Calculated properties

Crystal, Symmetry, Theory, Result
C₁₄H₁₆Cl₂N₂O₆, "P1̄, no. 2", r2SCAN+SOC, valence-band spin splitting Δ_v 0.00 meV; α (VB spin splitting) 0.00 eV Å; magnitude of the conduction-band spin splitting 0.00 meV; conduction-band spin-splitting coefficient α 0.00 eV Å
C₆H₇Cl₂N, "P1̄, no. 2", r2SCAN+rVV10, density of states effective mass for electrons 6.2 m0; N_C (300 K) 3.9e+20 cm⁻³; CB1–CB2 separation 0.21 eV; hole effective mass 9.5 m0; effective hole mass for density of states calculations 13 m0; valence-band effective DOS at 300 K 1.1e+21 cm⁻³
intermetallic Zr₃Ru₂Pt, "P4/mmm, no. 123", DFT-r2SCAN, average Bader volume per Zr atom 13.2 Å^3; average Bader volume per Ru atom 21.7 Å^3; average Bader volume per Pt atom 23.5 Å^3
intermetallic Fe₅Al₃, "Im3̄m, no. 229", r2SCAN+SOC, μ₀M_spin 1.41 T
Y₃IrGa₃Ge₂ (yttrium iridium gallium germanide), "P6̄2m, no. 189", DFT-r2SCAN, optical absorption per unit volume of a small spherical particle in water between 400 and 700 nm 9.1 μm²/μm³; optical absorption per unit volume of a small spherical particle in water between 700 and 1350 nm 2.3 μm²/μm³
intermetallic La₆Ag₃Ga, "P2₁/m, no. 11", DFT-r2SCAN, La 5d projected DOS at the Fermi level (states/eV per La atom) 0.99; La 4f projected DOS at the Fermi level (states/eV per La atom) 0.12; Ag 4d projected DOS at the Fermi level (states/eV per Ag atom) 0.053; Ga 4s projected DOS at the Fermi level (states/eV per Ga atom) 0.031; Ga 4p projected DOS at the Fermi level (states/eV per Ga atom) 0.34
intermetallic Ca₆Zn₂Ga, "Immm, no. 71", DFT-r2SCAN, net magnetic moment μ 0.0 μB/atom
CdPS₄Tl, "P2₁/m, no. 11", r2SCAN+rVV10, formation energy from the elements -0.5 eV atom⁻¹
C₈H₂₄N₂O₄S, "P4₂/nmc, no. 137", r2SCAN+rVV10, energy separation between the two highest valence bands 0.00 eV
C₃₀H₂₀Co₂N₆O₈, "P1̄, no. 2", r2SCAN+rVV10, V_zz(Co) 10.9 ×10²¹ V/m²; electric field gradient asymmetry η at the cobalt nucleus 0.85; magnitude of the Co quadrupole coupling constant 111 MHz; highest Co NQR frequency 22.0 MHz
LaTiSbO6, P-31c, DFT-r2SCAN, band-gap shift per unit pressure 19.2 meV/GPa; calculated derivative of the band gap with respect to ln V -2.68 eV; calculated dE_g^dir/d ln V -3.34 eV; bulk modulus 140 GPa
CeBiCl₆ (cerium bismuth chloride), "C2/m, no. 12", r2SCAN+rVV10, net magnetization 0.048 T